According to PET-MAD-S 1.6 (machine-learned potential), Pb₂HgSnSe₂S₂ (Pm, monoclinic) has a lowest optical phonon at the zone centre (negative if imaginary) of -64.31 cm⁻¹.
At the r2SCAN level, ordered Mg₁.₅Zn₀.₂₅Cd₀.₂₅PdSi (Cm, monoclinic) shows a density of 5.306 g/cm³, a mean distance to the nearest neighbour of 2.615 Å, a lattice constant a of 18.60 Å, a lattice constant b of 4.264 Å, a lattice constant c of 7.409 Å and a β of the conventional cell of 113.4 °.
At the PBEsol level, In₃BP₃As (P3m1, trigonal) shows a formation energy of 0.10 eV/atom.
According to HSE06, Mg₂LaNi (Cmcm, orthorhombic) has a density of states within about 0.2 eV of the Fermi level of 0.433 states/eV per atom.
At the PBEsol level, Pd₇Ni₂Sn₂Sb (P-3m1, trigonal) (pressurized to 8 GPa) shows a calculated band gap of 0.00 eV.
At the PBEsol level, antiperovskite Ti₃AlN (under biaxial strain of +3% in the (111) plane) (remark: doubtful) shows an energy relative to the unstrained cell of 17.12 meV/atom.
At the HSE06 level, TaW₃Cu₂ (Cmmm, orthorhombic) (under uniaxial strain of +1.5% in the [010] direction) shows a calculated band gap of 0.00 eV.
According to PET-OMAD-S (machine-learned potential), Pb5Se3Te2 (C2/m) (at 1.5 GPa) has a volume of 29.4 Å³/atom.
At the PBEsol level, VFe₅Al₄ (P4/mmm, tetragonal) shows a density of states within about 0.2 eV of the Fermi level of 0.797 states/eV per atom, a spin polarisation near the Fermi level of -60.43 %, a largest spin moment on one atom of 0.681 μB, a magnetocrystalline anisotropy (positive for an easy axis) of -0.010 meV/atom, a magnetocrystalline anisotropy per volume (positive for an easy axis) of -0.137 MJ/m³ and an orbital moment of the most magnetic element of 0.022 μB.
At the PET-OMat-S (machine-learned potential) level, Cd3HfSe2Br6 (P21/c) (remark: without LO-TO splitting) shows a highest zone-center phonon of 228 cm-1.
According to SevenNet-0 (machine-learned potential), Cu3Ni2AgIn2 (R3m) has a volume of 14.6 Å³/atom.
At the HSE06 level, Ru₄Ag₂CuNi₅ (Cm, monoclinic) (Cm site ordering, fraction of unlike pairs = 22%) (remark: doubtful: it includes the strain energy of another functional's geometry) shows a formation energy of 0.30 eV/atom.